formula, symmetry, case, method, remark, result
the aqueous cleavage of the Si-C bond of Si(OH)3-CH3 (a cluster model of a low-k organosilicate) by water, -, "1 further explicit water, in pure water, direct path with no adduct", ωB97M-V/C-PCM//B3LYP-D4, this method missed its lab check; the change with temperature is unreliable, base-10 logarithm of the per-bond Eyring rate (s⁻¹) in neat water at 80 °C -18.9; base-10 logarithm of the per-bond Eyring rate (s⁻¹) in neat water at 160 °C -14.4
In–P bond cleavage in In(OH)2(H2O)-PH2 (a cluster model of InP) by HF in aqueous solution, -, "6 additional explicit H₂O, etchant at 1 mol L⁻¹, path starting with binding of the new group at the metal center", PBE0-D3(BJ)/SMD//B3LYP-D4, "this method missed its lab check; the change with temperature is unreliable; the metal has fewer neighbors than in many solids, so may react far more easily than its film; the metal may hold too few waters; ωB97M-V's barriers on metals are below measured ones", log10 of the per-bond transition state theory rate in s⁻¹ at 80 °C in 1 M etchant -0.3
a 2-atom Mo cluster on bare InP(110), -, "lowest form found, including any reaction with the surface", HSE06+D3(BJ)//r2SCAN+rVV10, "the same calculation in r2SCAN+rVV10 missed its lab check; an atom lies within the surface; the lowest form lies wholly beneath the top layer; it reacts with the surface, and a lower structure may well be missing", cluster binding energy per atom vs. separated adatoms on the surface (positive = bound) 0.54 eV; binding energy per atom relative to free atoms (positive = bound) 4.28 eV
bixbyite indium oxide, -, "Mg substituting for In (MgIn), In site with O coordination number 6 and average bond distance 2.19 Å, supercell moment 2 μB for charge +1, 1 μB for charge 0", DD-r2SCAN, the same atoms are lower as another defect; from an extrapolated curve; such values missed their lab check, "reorganization energy in charge state +1, from the optimized geometry of charge state 0 0.98 eV; Huang-Rhys parameter for charge state +1, from the relaxed geometry of charge state 0 34"
"Si(111) with a full monolayer of F, one bound to each top Si atom", -, "surface Si atom (bonded to 3 Si, and to Cl of the adsorbate; 1.6 Å below the adsorbate-free surface's top heavy atom) beside reacted BCl3 (split into BCl2F (with F from the slab, with no bond to the surface) and Cl (on Si)), 0.87 nm⁻² coverage", PBEsol ΔSCF on r2SCAN+rVV10 geometries, "its lab check passed, but had no case like this; an idealized termination; other products may be lower", binding energy Eb of the silicon 2p3/2 level with respect to the vacuum level of the surface without adsorbates (calibrated to one measured line) 106.68 eV; Si 2p3/2 chemical shift referenced to the substrate's own Si 2p3/2 line 0.62 eV
zirconium diboride, P6/mmm, "structure type AlB2, tensile axis ∥ [0001], other σij = 0", r2SCAN, -, volume change at 15% tensile strain 10.1 %; volume change at 17.5% tensile strain 11.9 %; volume change at 20% tensile strain 13.7 %; volume change at 22.5% tensile strain 15.7 %; volume change at 25% tensile strain 17.7 %; volume change at 27.5% tensile strain 19.5 %
Co_6/m-ZrO2(-111) (clean surface), -, "adsorption only, no surface reaction", HSE06+D3(BJ)//r2SCAN+rVV10, the same calculation in r2SCAN+rVV10 missed its lab check; the flat form isn't level, E(heaped or upright) − E(flat-lying) -0.38 eV
Ta2AlC, P63/mmc, diffusion of interstitial vanadium, r2SCAN, -, local magnetic moment on V in the most stable configuration 0 Bohr magnetons; relaxation volume in the lowest-energy state 12.0 Å3; nearest vanadium-aluminum separation in the lowest-energy state 2.31 Å; nearest vanadium-tantalum separation in the lowest-energy state 2.64 Å
HZO, Pc, "Al-C pair (AlHf–CO), polar orthorhombic phase, Hf and Zr in alternate (001) planes, charge 0, spin 1/2, on the O site with 2 Hf and 1 Zr at a mean 2.11 Å, about C1 symmetry, nucleus: Al with 3 O at 1.77 to 1.85 Å and 1 C at 1.93 Å, part of the defect, 1.93 Å from the atom with the most spin", DD-PBE0 on HSE06 geometries, -, quadrupole coupling constant CQ(²⁷Al) -19.2 MHz; atomic spin population (Voronoi partitioning) 0.012 electrons
a-SiO2 (4.1 OH/nm²), -, "band of the rock of CH3 bonded to C (mixed with the twist of CH2 bonded to C and Si; wag of CH2 bonded to C and Si; the higher in wavenumber of 2 such; one mode per cell) at the reacting site before the step O-H* + O-Si(nPr)Cl2* → (O)2Si(nPr)Cl* + HCl (earlier: Si(nPr)Cl3 binds at O-H and loses Cl as HCl), A_cell = 1.5 nm²", r2SCAN+rVV10, "such values missed their lab check in r2SCAN+rVV10; one small patch, and a learned potential made the glass", harmonic frequency 1229 cm⁻¹; harmonic vibrational frequency upon H-to-D isotopic substitution 999 cm⁻¹
bixbyite Y2O3(111) fluorinated to 3.1 bridge-bonded F atoms nm⁻², -, "C atom (in C5H7O2; bonded to 3 H and C; one of 2 alike) of reacted acetylacetone (enol) (split into C5H7O2 (on Y) and H (on O)), 0.52 nm⁻² coverage", r2SCAN ΔSCF on r2SCAN+rVV10 geometries, not checked against measurements; other products may be lower, "core-level C 1s binding-energy shift relative to C bonded to 3 H and C in gaseous Hacac, a mean over 2 such atoms -1.01 eV; initial-state part of the C 1s shift (relative to C bonded to 3 H and C in gaseous Hacac, a mean over 2 such atoms) -0.08 eV; final-state (screening) part of the C 1s shift (relative to C bonded to 3 H and C in gaseous Hacac, a mean over 2 such atoms) -0.93 eV"
CF2 on an AlN(0001) slab with 75% as many F as top Al atoms, -, "undissociated, 1.00 molecules/nm²", rev-vdW-DF2//r2SCAN+rVV10, "not checked against measurements; the slab has an unscreened polarization field; at best metastable, as a reacted form is lower in r2SCAN+rVV10; a bond of the surface opens", "electronic adsorption energy ΔE_ads, exothermic negative -1.45 eV"
single gold adatom on titanium (0001) subjected to 1.5% in-plane biaxial compression, -, -, PBEsol, the program warned about an electronic state, "nearest-neighbor Ti distance at the lowest-energy site 2.60 Å; vertical adatom height in the most favourable adsorption site, referenced to the clean surface's outermost atom 1.90 Å; magnitude of the adatom's Hirshfeld magnetic moment (spin only) at the lowest-energy site 0.02 Bohr magnetons"
diamond (carbon), -, "substitutional Se (SeC), charge -1, spin 1/2, about Cs symmetry, nucleus: Se with 4 C at 1.84 to 1.87 Å, part of the defect and with the most spin", DD-PBE0 on HSE06 geometries, this charge is never the stable one; probably depends on the cell's size; the isotropic part lacks core polarization, A_iso(⁷⁷Se) -20.1 MHz; ⁷⁷Se anisotropic HFCC A_dip (A∥ = A_iso + 2A_dip) 123 MHz
"amorphous multicomponent oxide with In, Ga and Zn cations in a mole ratio of 5:1:3", -, "In atom (bonded to 6 O at 2.15 to 2.20 Å), pristine, quenched model 5", r2SCAN with semicore states, "such values missed their lab check, which had only other elements; a learned potential made the glass", QCC C_Q for In-115 113 MHz
AlF3 adsorbed on Al-terminated D023-ZrAl3(110), -, -, rev-vdW-DF2, -, vibrational zero-point energy change accompanying adsorption 0.01 eV; adsorbate net charge from Bader charge analysis -1.20 e; ΔΦ_ads at an area of 1.47 nm² per adsorbate 0.52 eV; wavenumber of the stiffest harmonic adsorbate mode 779 cm⁻¹
monoclinic hafnium oxide, -, "Ba-Nb pair (BaHf–NbHf), charge -2, spin 1/2, about C1 symmetry, nucleus: Hf with 7 O at 2.05 to 2.23 Å, 3.37 Å from the atom with the most spin", DD-PBE0 on HSE06 geometries, -, atomic spin population (Voronoi partitioning) 0.005 electrons
Bi adatom at a close-packed Ni(100) step, -, -, RPBE, the same calculation in r2SCAN+rVV10 missed its lab check on metal adatoms, "atomic adsorption energy at the ascending step edge, relative to the free atom (negative if bound) -3.796 eV"
gaseous Mn(EtCp), -, name: (ethylcyclopentadienyl)manganese, binary-encounter-Bethe (BEB) theory on G0W0 levels//ωB97X-D3(BJ), not checked against measurements, total electron ionization cross section at 8 eV 0.270 Å²; total electron ionization cross section at 10 eV 1.29 Å²; total electron ionization cross section at 12 eV 2.35 Å²; total electron ionization cross section at 15 eV 4.73 Å²; total electron ionization cross section at 20 eV 9.25 Å²; total electron ionization cross section at 30 eV 15.7 Å²
amorphous Ga2O3, -, "O atom (bonded to 3 Ga; 2.70 Å from the defect) at an O vacancy with one H 2.5 Å away (charge -1; as H on metal; the missing O was bonded to 3 Ga; the metals nearest to the vacant site are Ga at 1.1 Å, Ga at 1.6 Å, Ga at 2.5 Å, Ga at 3.1 Å and Ga at 3.4 Å)", LAK on r2SCAN geometries, such values missed their lab check; a learned potential made the glass; metals trap two of the electrons, ¹⁷O quadrupole coupling constant (C_Q) 5.39 MHz
"Si3N4 (amorphous, 4.3 NH2 + 4.3 NH per nm²)", -, "O atom (in C11H20O2; bonded to C, and to Si of the surface; accepting an H bond from O) of reacted 2,2,6,6-tetramethyl-3,5-heptanedione (enol) (inserted into a surface Si-N bond), 0.43 nm⁻² coverage", HSE06 ΔSCF on r2SCAN+rVV10 geometries, "its lab check passed, but had no case like this; one small patch, and a learned potential made the glass; the surface is metastable, as it has a lower form; other products may be lower", binding energy Eb of the oxygen 1s level with respect to the vacuum level of the surface without adsorbates (calibrated to one measured line) 535.62 eV
intermediate in the gas-phase exchange of ligands between WH3F3 and BH3 to give WH4F2 and BH2F, -, "singlet, with both the reactant and the product bonds", ωB97X-D3(BJ), -, B–F distance (bond formed in the reaction) 1.53 Å; Mayer bond index of the B-F bond that the reaction creates 0.64
gallium nitride, -, "Mn-F pair (Mn_Ga–F_i), charge 0, spin 3/2, about Cs symmetry, nucleus: Mn with 1 F at 1.82 Å and 4 N at 1.92 to 2.02 Å, part of the defect and with the most spin", HSE06, "transition-metal guests' couplings missed their lab check; the orbital term is left out, and may be large", ⁵⁵Mn isotropic hyperfine coupling constant -90.1 MHz; ⁵⁵Mn anisotropic hyperfine coupling b (A∥ = a + 2b) 20.1 MHz
polar orthorhombic (Pca21) ZrO2 with Ba on 6.25% of the cation sites and W on 6.25% of the cation sites, -, "stress-free, one quasi-random Zr28Ba2W2O64 cell, uniform polarization reversal with the polar and spacer layers swapping roles", r2SCAN+rVV10, -, volume per cation at the transition state 35.16 Å3; calculated Eg (at the transition state) 3.00 eV